Simulation summary

r2SCANh run on Bi6ThO12 (P1) finished: volume = 15.9 Å³/atom
r²SCAN run on ZnSi2O5 (Pnnm) finished: volume = 10.9 Å³/atom